First-principles data

When a Cl atom (in AlCl; bonded to Al) of the adsorbed product of the step O-H* + O-AlMeCl* → (O)2AlCl* + CH4 (earlier: AlMe2Cl monomer binds at O-H and loses Me as CH4) on amorphous SiO2 with a surface OH density of 4.1 nm⁻² (coverage 0.69 per nm²) is calculated with HSE06 ΔSCF on r2SCAN+rVV10 geometries (remark: its lab check passed, but had no case like this; one small patch, and a learned potential made the glass; the surface is metastable, as it has a lower form; the product may have lower forms), the Cl 2p3/2 XPS binding energy referred to the vacuum level of the surface before adsorption and calibrated to a single measured peak is 204.93 eV.
When a Cl atom (bonded to Mo) of intact adsorbed MoCl5 on pristine Ru(0001) (coverage 0.99 per nm²) is calculated with RPBE ΔSCF on r2SCAN+rVV10 geometries (remark: its lab check passed, but had no case like this; a charge-transfer final state, so the main line may lie higher), the E_B(Cl 2p3/2) (E_F = 0, calibrated to one experimental line) is 197.33 eV.
When a Cl atom (bonded to Al of the surface) of reacted AlMe2Cl (split into C2H6Al (on Al and O) and Cl (on Al)) on bare amorphous Al2O3 (coverage 0.90 per nm²) is calculated with r2SCAN ΔSCF on r2SCAN+rVV10 geometries (remark: its lab check passed, but had no case like this; one small patch, and a learned potential made the glass; other products may be lower), the Cl 2p3/2 XPS binding energy referred to the vacuum level of the surface before adsorption and calibrated to a single measured peak is 204.33 eV.